DFT results

tetragonal InSc2YN (space group #123), +0.75% [110] uniaxial strain by r²SCAN → cell length a 4.518 Å, unit-cell parameter c 4.743 Å, ρ 5.277 g cm⁻³, mean nearest-neighbour distance 2.466 Å, smallest first-neighbour distance of nitrogen 2.259 Å, first-shell N bond distance (max.) 2.371 Å
Rb2K3AgO2Te (space group Pmm2) by DFT-LDA (remark: doubtful: it includes the strain energy of another functional's geometry) → formation energy -1.11 eV atom⁻¹
tetragonal PbGe2SSeTe (space group #107), at the lattice parameters of Sn2PbSSeTe by HSE → calculated band gap 1.22 eV
palmierite-type Nb2Ba3O8 (space group #166), biaxial ε_∥ = -3%, (10-10) plane by MS1 → calculated minimum direct band gap 5.278 eV